First-principles data

- Sc3Al, (111)-oriented film, roughly 10 Å in thickness, outermost Sc sites occupied by Ni: LDA DOS within ~0.2 eV of EF 0.832 states/eV per atom